{"formula": "4H-silicon carbide", "case": "P at the Si position (P_Si), 4H structure, k site of the Si sublattice, defect charge +1", "xc": "DFT (PBEsol)", "P–C distance to the 4 nearest C neighbors [Å]": 1.82, "stretching force constant between phosphorus and each of its 4 nearest carbon atoms [eV/Å²]": 10.3}